1. rhombohedral barium titanate, (0001) biaxial strain, ε = +2%: MACE-MPA-0 (machine-learned potential) elastic strain energy 8.916 meV atom⁻¹, average in-plane stress (tensile positive) 5.004 GPa
2. SnZrPb2O6 [No. 38], lattice parameters set to Pb2TiSnO6 values: PBEsol electron effective mass m* 0.31 m₀
3. Hf2CN [R-3m]: PBEsol lattice constant a 3.219 angstrom, cell length c 15.77 angstrom, mass per unit volume 13.49 g/cm³, mean nearest-neighbour distance 2.271 angstrom, min. N–1NN distance 2.285 angstrom, maximum distance from N to its first-shell neighbors 2.285 angstrom
4. AgNa4Cl5 [No. 71]: PBE formation energy per atom -1.56 eV atom⁻¹